Within r2SCAN+D3(BJ), an isolated sheet of SSe₅Sn₃ (No. 157) (2 layers) (remark: doubtful) is found to have a valence band maximum below the vacuum level of 6.45 eV.
An isolated sheet of Sb₂Te₃ (No. 166) (3 layers) was studied in DFT-LDA, where its valence band maximum below the vacuum level equals 4.64 eV.
The (112̄0) facet of magnesium mercury zinc telluride MgHgZnTe₃ (No. 156) (4.5 Å film) was studied in HSE06@PBE, where its valence band maximum below the vacuum level equals 5.91 eV.
Within rev-vdW-DF2, an isolated sheet of gallium telluride GaTe (No. 160) (3 layers) (remark: doubtful) is found to have a valence band maximum below the vacuum level of 4.95 eV. When GaTe (C2/m) is measured, the ionisation energy is 4.95 eV.
The (11-20) surface of InGa4As4Sb (R3m) (6.2 Å film) was studied in PBE+D3(BJ), where its valence band maximum below the vacuum level equals 4.74 eV.
The (112̄0) facet of calcium zinc oxide CaZnO₂ (No. 166) (8.0 Å film) was studied in GGA-PBEsol, where its valence band maximum below the vacuum level equals 4.03 eV.
An isolated sheet of alpha-Cl₂Mg (No. 166) (2 layers) was studied in r2SCAN meta-GGA, where its valence band maximum below the vacuum level equals 8.59 eV.
Within HSE06@PBE, a sheet of 2H-WTe2 (P63/mmc) (1 layer) is found to have a valence band maximum below the vacuum level of 4.84 eV.
Within GGA-PBEsol, a Ge₅Sn(100) slab (No. 119) (6.2 Å film, hydrogen-capped) is found to have a valence band maximum below the vacuum level of 4.48 eV.
an ordered Zr₀.₅Hf₀.₅O₂(010) slab (No. 59) (7.1 Å film) was studied in GGA-PBE, where its valence band maximum below the vacuum level equals 5.84 eV.
An isolated sheet of lead iodide PbI₂ was studied in HSE06 hybrid DFT, where its valence band maximum below the vacuum level equals 6.88 eV.
Within rSCAN, an isolated sheet of ordered SnS₁.₄Se₀.₆ (remark: doubtful) is found to have a valence band maximum below the vacuum level of 6.58 eV.
An isolated sheet of ordered W₀.₇₅Mo₀.₂₅S₂ (No. 8) (1 layer) was studied in HSE06 hybrid DFT, where its valence band maximum below the vacuum level equals 6.17 eV.
Within HSE06@PBE, a ferroelectric LiO₃Ta(112̄0) slab (No. 161) (5.2 Å film) is found to have a valence band maximum below the vacuum level of 7.52 eV.
Within RPBE, an O3-NaO₂Sc(112̄0) slab (7.9 Å film) is found to have a valence band maximum below the vacuum level of 3.95 eV.
a tetragonal InSe₂Tl(101) slab (No. 140) (10.4 Å film) was studied in DFT-LDA, where its valence band maximum below the vacuum level equals 4.90 eV.
Within PBE+D3(BJ), an isolated sheet of MoO₁₀SiV₂ (No. 81) (1 layer) is found to have a valence band maximum below the vacuum level of 8.30 eV.
Within GGA-PBE, the (001) facet of lutetium tantalum oxide LuTaO₄ (No. 13) (5.2 Å film) is found to have a valence band maximum below the vacuum level of 6.76 eV.
Within GGA-PBE, the (001) facet of iron fluoride FeF₂ (No. 136) (5.6 Å film) (remark: not the ground state) is found to have a valence band maximum below the vacuum level of 4.54 eV.
Within HSE06 hybrid DFT, an α-cristobalite O₂Si(100) slab (No. 92) (7.6 Å film) is found to have a valence band maximum below the vacuum level of 9.40 eV. In experiments on O2Si (amorphous), the ionisation energy is 9.4 eV.
Within vdW-DF-cx, an AgGaSeTe(010) slab (No. 9) (8.6 Å film) is found to have a valence band maximum below the vacuum level of 5.26 eV.
A (001) surface slab of magnesium zinc oxide Mg₂ZnO₃ (about 9 Å thick ({110} on the underlying cubic axes), with Cd for the outermost Mg) was studied in GGA-PBE, where its valence band maximum below the vacuum level equals 4.48 eV.
Within GGA-PBE, a wurtzite BN(101̄0) slab (15.5 Å film) is found to have a valence band maximum below the vacuum level of 6.44 eV.
Within rev-vdW-DF2, a neutral vacant germanium site (Va_Ge) in a sheet of GeS₄Sb₂ (28-atom cell) (remark: doubtful) is found to have a valence band maximum below the vacuum level of 6.09 eV.
Within GGA-PBEsol, the (11-20) surface of SnGe3 (R3m) (8.3 Å film, hydrogen-capped) is found to have a valence band maximum below the vacuum level of 4.45 eV.
an α-Bi(112̄0) slab (6.9 Å film) was studied in GGA-PBE, where its valence band maximum below the vacuum level equals 4.45 eV.
a rock-salt PbTe(110) slab (18.6 Å film) was studied in HSE06@PBE, where its valence band maximum below the vacuum level equals 5.05 eV. Experimentally, PbTe (Fm-3m) has an ionisation energy of 5 eV (photoemission threshold).
The (110) surface of zinc-blende SnC (F-43m) (10.7 Å film, hydrogen-capped) was studied in HSE06@PBE, where its valence band maximum below the vacuum level equals 4.92 eV.
Within r2SCAN meta-GGA, a B1 MgSe(001) slab (13.6 Å film) is found to have a valence band maximum below the vacuum level of 5.55 eV.
Within GGA-PBEsol, the (001) facet of magnesium zinc oxide MgZn₂O₃ (No. 71) (18.0 Å film) is found to have a valence band maximum below the vacuum level of 5.79 eV.
An isolated sheet of lead selenide PbSe was studied in r2SCAN meta-GGA, where its valence band maximum below the vacuum level equals 4.68 eV.
an AlAsPTl(112̄0) slab (No. 156) (10.3 Å film) was studied in HSE06+D3(BJ), where its valence band maximum below the vacuum level equals 5.26 eV.